Computed values

formula & case & theory & remark & result \\
\hline
gallium dangling bond back-bonded to three nitrogen atoms near the interface of SiO$_{2}$ on polar Al$_{0.25}$Ga$_{0.75}$N faces & 0.6 Å into the Al0.25Ga0.75N from interface 1, the metal face, (0001), of Al0.25Ga0.75N against SiO2, total charge 0, reaction: Ga-H + H′2 → Ga-H′ + HH′ & r²SCAN+rVV10 + transition-state theory with a kT/h prefactor & one path at one site in one model; more than one step, with one saddle converged; not checked against measurements & log10 of the zero-point-corrected forward rate per second (at 125 °C) 6.5; log10 of the zero-point-corrected forward rate per second (at 400 °C) 9.4; log10 of the zero-point-corrected reverse rate per second (at 125 °C) 6.5; log10 of the zero-point-corrected reverse rate per second (at 400 °C) 9.4 \\
Cu$_{2}$O(111) (clean surface) & surface Cu atom (bonded to O, and to Cl of the adsorbate; 0.7 Å below the adsorbate-free surface's top heavy atom) beside reacted SiHCl3 (split into Cl2HSi (on Cu and O) and Cl (on Cu)), 0.81 nm⁻² coverage & PBEsol ΔSCF on r²SCAN+rVV10 geometries & its lab check passed, but had no case like this; another termination may be more stable; the surface is metastable, as it has a lower form; includes a rearrangement of the slab; its calibration, in a metal, may not carry over; other products may be lower; less sure for a transition metal in a compound & core-level Cu 2p3/2 binding energy (from the vacuum level of the adsorbate-free surface, calibrated to one measured line) 937.71 eV \\